DFT results

Q: What does r²SCAN+U give for triclinic KNiH9C2O10 (space group P-1) (remark: the magnetic order is undecided)?
A: The magnetic moment is 0.09 μB/atom.

Q: What does DFT-HSE06 give for orthorhombic Na2GeSiS4 (space group Pmn2_1)?
A: The magnetic moment is 0.00 μB/atom.

Task: estimate the DFT-r2SCAN result for AlCr2VO6 (space group R3).
Answer: magnetic moment 0.00 μB/atom

Task: estimate the DFT-r2SCAN result for T′-phase Nd2CuO4 (remark: 4f moments left out).
Answer: magnetic moment 0.00 μB/atom

Q: What does r²SCAN+rVV10 give for HgIn2SnSe2S4 (space group I41/amd)?
A: The magnetic moment is 0.00 μB/atom.

Q: What does DFT-r2SCAN give for orthorhombic LiCu3SiTe4 (space group Pnma)?
A: The magnetic moment is 0.00 μB/atom.

Task: estimate the DFT-r2SCAN result for monoclinic CaLa7Bi7TeO32 (space group P2).
Answer: magnetic moment 0.00 μB/atom

Q: What does DFT-HSE06 give for alpha-SrTa2O6?
A: The magnetic moment is 0.00 μB/atom.

Task: estimate the r²SCAN+rVV10 result for trigonal Sc2Al2Si11C11O6 (space group P3m1).
Answer: magnetic moment 0.00 μB/atom

Q: What does r²SCAN+rVV10 give for rhombohedral Cs6ZnAs2Te (space group R-3m)?
A: The magnetic moment is 0.00 μB/atom.

Task: estimate the DFT-r2SCAN result for orthorhombic SrCu4Al (space group Cmmm).
Answer: magnetic moment 0.00 μB/atom

Q: What does DFT-HSE06 give for monoclinic MgZnGaS3Cl (space group Pm)?
A: The magnetic moment is 0.00 μB/atom.